[DFT-PBEsol] monoclinic ordered Ga0.8Al0.2As0.4Sb0.6 (space group Cm, No. 8), neutral Ga vacancy defect (Vac_Ga) (next to 1 As and 3 Sb), calculated in a cell of 30 atoms: calculated gap between filled and empty levels = 0.000 eV
[PBEsol+D3(BJ)] trigonal B3P2As (space group P3m1, No. 156), neutral As vacancy defect (Vac_As), calculated in a cell of 24 atoms (remark: doubtful: the moment doesn't fit the electron count, so bands are partly filled on this k-mesh): calculated gap between filled and empty levels = 0.000 eV
[hybrid DFT (HSE06)] trigonal Ge2Si (space group P-3m1, No. 164), neutral Ge vacancy defect (Vac_Ge) (next to 3 Ge and 1 Si), calculated in a cell of 24 atoms: calculated gap between filled and empty levels = 0.000 eV
[RS-DDH] monoclinic MgB7 (magnesium heptaboride) (space group C2/m, No. 12), O substitutional on B (O_B) (site 1 of 5), 1-in-56 replacement: calculated gap between filled and empty levels = 0.434 eV, net spin moment of the cell = 1 μB, largest spin moment on one atom = 0.100 μB
[DFT (r2SCAN)] rhombohedral Ga5Al2As6Sb (space group R3m, No. 160), neutral Sb interstitial (Sb_i), calculated in a cell of 42 atoms (remark: doubtful: the moment doesn't fit the electron count, so bands are partly filled on this k-mesh): calculated gap between filled and empty levels = 0.000 eV
[r²SCAN-L] InGa4As2Sb3 (space group Cm): calculated gap between filled and empty levels = 0.049 eV
[hybrid DFT (HSE06)] rhombohedral ordered Sn0.25Ge0.75Se0.75Te0.25 (space group R3m, No. 160), Cu substitutional on Sn (Cu_Sn), 1-in-4 replacement: calculated gap between filled and empty levels = 0.000 eV
[hybrid DFT (HSE06)] triclinic In5AlAs4Sb2 (space group P1, No. 1), neutral As vacancy defect (Vac_As) (site 1 of 4), calculated in a cell of 24 atoms: calculated gap between filled and empty levels = 0.000 eV
[GFN1-xTB (tight binding)] monoclinic ordered Ge0.75Si0.25 (space group P2_1/m, No. 11), As substitutional on Ge (As_Ge) (site 4 of 6), 1-in-24 replacement: calculated gap between filled and empty levels = 0.000 eV
[PBE0] trigonal Cd2Hg3ZnS6 (space group P3m1, No. 156), As substitutional on S (As_S) (site 5 of 6), 1-in-24 replacement: calculated gap between filled and empty levels = 0.000 eV
[DFT (LDA)] triclinic CaGe2O5 (space group P-1, No. 2), Re substitutional on Ge (Re_Ge) (site 1 of 3), 1-in-8 replacement: calculated gap between filled and empty levels = 0.114 eV
[DFT-PBEsol] tetragonal ordered HgS0.5Se0.5 (space group I-42d, No. 122), neutral S vacancy defect (Vac_S), calculated in a cell of 32 atoms: calculated gap between filled and empty levels = 0.199 eV
[DFT-PBEsol] monoclinic Ca2VMnO7 (space group Cm, No. 8): calculated gap between filled and empty levels = 0.811 eV
[DFT-PBEsol] chalcopyrite ZnGeAs2 (space group I-42d), Pb substituting for Ge, 1 in 10: calculated gap between filled and empty levels = 0.043 eV
[hybrid DFT (HSE06)] half-Heusler NaCdAs, Hg substitutional on Cd (Hg_Cd), with 12.5% mercury: calculated gap between filled and empty levels = 0.000 eV
[DFT-PBEsol] monoclinic SnSi2 (space group P2/m, No. 10), neutral Si vacancy defect (Vac_Si) (site 1 of 4), calculated in a cell of 24 atoms: calculated gap between filled and empty levels = 0.000 eV